Q: What does r2SCAN give for CoNbO<sub>4</sub> (cobalt niobium oxide) [C2/m]?
A: The average discharge voltage to a 0.05 V cutoff vs. Li metal is 1.33 V, the capacity for lithium uptake on discharge to 0.05 V is 993 mAh/g and the ΔV/V<sub>0</sub> after Li uptake to a lower cutoff of 0.05 V is 78 %.

Task: estimate the r2SCAN+rVV10 result for Cu<sub>3</sub>FeS<sub>8</sub> (copper iron sulfide) [R-3].
Answer: average discharge voltage to a 0.05 V cutoff vs. Li metal 2.04 V, capacity for lithium uptake on discharge to 0.05 V 853 mAh/g and ΔV/V<sub>0</sub> after Li uptake to a lower cutoff of 0.05 V 126 %

Q: What does r2SCAN give for Cu3HfSe4 [P-43m]?
A: The average discharge voltage to a 0.05 V cutoff vs. Li metal is 1.53 V, the capacity for lithium uptake on discharge to 0.05 V is 313 mAh/g and the ΔV/V<sub>0</sub> after Li uptake to a lower cutoff of 0.05 V is 47 %.

Task: estimate the r2SCAN+rVV10 result for Zr<sub>3</sub>TaSe<sub>8</sub> (zirconium tantalum selenide) [R-3m].
Answer: average discharge voltage to a 0.05 V cutoff vs. Li metal 1.07 V, capacity for lithium uptake on discharge to 0.05 V 395 mAh/g and ΔV/V<sub>0</sub> after Li uptake to a lower cutoff of 0.05 V 70 %

Q: What does r2SCAN give for Y2WO6 [P42/mnm]?
A: The average discharge voltage to a 0.05 V cutoff vs. Li metal is 1.23 V, the capacity for lithium uptake on discharge to 0.05 V is 351 mAh/g and the ΔV/V<sub>0</sub> after Li uptake to a lower cutoff of 0.05 V is 34 %.

Task: estimate the r2SCAN result for MnTi<sub>2</sub>S<sub>6</sub> (manganese titanium sulfide) [P-3m1].
Answer: average discharge voltage to a 0.05 V cutoff vs. Li metal 1.34 V, capacity for lithium uptake on discharge to 0.05 V 938 mAh/g and ΔV/V<sub>0</sub> after Li uptake to a lower cutoff of 0.05 V 79 %

Task: estimate the r2SCAN result for Ni2CrS4 [Imma].
Answer: average discharge voltage to a 0.05 V cutoff vs. Li metal 1.66 V, capacity for lithium uptake on discharge to 0.05 V 720 mAh/g and ΔV/V<sub>0</sub> after Li uptake to a lower cutoff of 0.05 V 95 %

Task: estimate the r2SCAN result for W3O8 [Cmmm].
Answer: average discharge voltage to a 0.05 V cutoff vs. Li metal 1.40 V, capacity for lithium uptake on discharge to 0.05 V 631 mAh/g and ΔV/V<sub>0</sub> after Li uptake to a lower cutoff of 0.05 V 90 %